Calculated properties

Zr3SeS4 (R-3m); r²SCAN; density 4.51 g/cm³; energy above competing phases 5 meV/atom; cohesive energy 5.72 eV/atom; states at Fermi level 0.34 per eV per atom
silver technetium oxide AgTcO3 (F-43m); r²SCAN; density 6.42 g/cm³; cohesive energy 4.63 eV/atom; states at Fermi level 0.212 per eV per atom
BeB2C2 (I-42d); r²SCAN; density 2.90 g/cm³; cohesive energy 6.29 eV/atom
Pd4Sb (R-3m); r²SCAN; density 11.40 g/cm³; energy above competing phases 34 meV/atom; cohesive energy 4.11 eV/atom; states at Fermi level 0.42 per eV per atom
erbium osmium germanide Er4Os7Ge6 (Im-3m); r²SCAN; density 14.22 g/cm³; energy above competing phases 15 meV/atom; states at Fermi level 0.88 per eV per atom
intermetallic Fe2ZrGa (Fm-3m); r²SCAN; density 7.61 g/cm³; energy above competing phases 272 meV/atom; cohesive energy 4.55 eV/atom; states at Fermi level 0.77 per eV per atom
Sc6B8NF (P2_1/m); r²SCAN; density 3.83 g/cm³; energy above competing phases 36 meV/atom; cohesive energy 6.23 eV/atom; states at Fermi level 0.27 per eV per atom
intermetallic BaCu3Al2 (Cmmm); r²SCAN; density 5.72 g/cm³; energy above competing phases 131 meV/atom; cohesive energy 3.61 eV/atom; states at Fermi level 0.45 per eV per atom
scandium zinc carbide Sc3ZnC (Pm-3m); r²SCAN; density 3.89 g/cm³; energy above competing phases 9 meV/atom; cohesive energy 4.75 eV/atom; states at Fermi level 0.59 per eV per atom
silver niobium molybdenum sulfide AgNbMoS4 (Cmcm); r2SCAN+rVV10; density 5.27 g/cm³; energy above competing phases 17 meV/atom; cohesive energy 4.99 eV/atom
WRe2I9 (P21/m); r2SCAN+rVV10; density 6.51 g/cm³; energy above competing phases 16 meV/atom; cohesive energy 3.21 eV/atom
KTi5O8 (Cm); r²SCAN; density 3.94 g/cm³; energy above competing phases 59 meV/atom; cohesive energy 6.35 eV/atom; states at Fermi level 0.26 per eV per atom
indium(II) telluride (InTe) (Cmcm); r2SCAN+rVV10; density 6.46 g/cm³; energy above competing phases 106 meV/atom; cohesive energy 2.91 eV/atom; states at Fermi level 0.30 per eV per atom [experiment: InTe (I4/mcm): density 6.29 g/cm³ (298 K)]
niobium gold boride Nb2AuB (Cmcm); r²SCAN; density 11.24 g/cm³; energy above competing phases 84 meV/atom; cohesive energy 6.05 eV/atom; states at Fermi level 0.53 per eV per atom
intermetallic Ni2Pt (Amm2); r²SCAN; density 14.05 g/cm³; energy above competing phases 103 meV/atom; cohesive energy 5.00 eV/atom; states at Fermi level 1.10 per eV per atom
LiCaAlN2 (P-1); r²SCAN; density 2.98 g/cm³; energy above competing phases 16 meV/atom; cohesive energy 4.58 eV/atom
lanthanum vanadium oxide La6VO12 (R-3); r²SCAN; density 5.98 g/cm³; energy above competing phases 125 meV/atom; cohesive energy 6.63 eV/atom; states at Fermi level 0.63 per eV per atom
titanium tantalum nitride Ti3TaN4 (Pm-3m); r²SCAN; density 8.06 g/cm³; energy above competing phases 64 meV/atom; cohesive energy 6.86 eV/atom; states at Fermi level 0.42 per eV per atom
thallium beryllium aluminum oxide TlBeAlO4 (Pnma); r²SCAN; density 6.96 g/cm³; energy above competing phases 33 meV/atom; cohesive energy 5.25 eV/atom
Rh2CuAuZn2Ge (Imm2); r²SCAN; density 11.51 g/cm³; energy above competing phases 60 meV/atom; cohesive energy 3.91 eV/atom; states at Fermi level 0.35 per eV per atom
LuP2O2N3 (P21/c); r²SCAN; density 5.82 g/cm³; energy above competing phases -40 meV/atom; cohesive energy 5.75 eV/atom
Hf3Ge2Nb2N4 (P-6m2); r²SCAN; density 10.51 g/cm³; energy above competing phases 110 meV/atom; cohesive energy 6.62 eV/atom; states at Fermi level 0.44 per eV per atom
scandium rhodium silicide Sc6Rh16Si7 (Fm-3m); r²SCAN; density 8.25 g/cm³; energy above competing phases 28 meV/atom; cohesive energy 5.98 eV/atom; states at Fermi level 0.60 per eV per atom
BeIn2SiO6 (C2); r²SCAN; density 5.55 g/cm³; energy above competing phases 71 meV/atom; cohesive energy 5.40 eV/atom
intermetallic Ir6BeGa4Al (P4mm); r²SCAN; density 15.30 g/cm³; energy above competing phases 2 meV/atom; cohesive energy 5.71 eV/atom; states at Fermi level 0.12 per eV per atom
carborundum (SiC) (I-43d); r²SCAN; density 3.27 g/cm³; energy above competing phases 548 meV/atom; cohesive energy 5.89 eV/atom [experiment: SiC (hexagonal, P63mc): density 3.21 g/cm³ (293 K); SiC (phase not stated): cohesive energy 6.14 eV per atom (heat of vaporization)]
inverse spinel CuGa2O4 (Imma); r2SCAN+U+rVV10; density 6.26 g/cm³; energy above competing phases 12 meV/atom [experiment: CuGa2O4 (spinel, Fd-3m): density 6.17 g/cm³ (X-ray density)]
calcium lead copper fluoride Ca8PbCu7F32 (Cmmm); r2SCAN+U; density 4.23 g/cm³; energy above competing phases 25 meV/atom
intermetallic ZrTiMnAl3 (P6_3mc); r²SCAN; density 4.59 g/cm³; energy above competing phases 24 meV/atom; cohesive energy 4.52 eV/atom; states at Fermi level 0.53 per eV per atom
thallium niobium oxide Tl2Nb4O11 (C2/m); r2SCAN+rVV10; density 6.05 g/cm³; cohesive energy 6.29 eV/atom
intermetallic Li9RhPt6Al20 (C2/m); BEEF-vdW; density 6.00 g/cm³; energy above competing phases 8 meV/atom; states at Fermi level 0.15 per eV per atom
Al2GeSiS6 (Cc); r2SCAN+rVV10; density 2.48 g/cm³; energy above competing phases 57 meV/atom; cohesive energy 4.34 eV/atom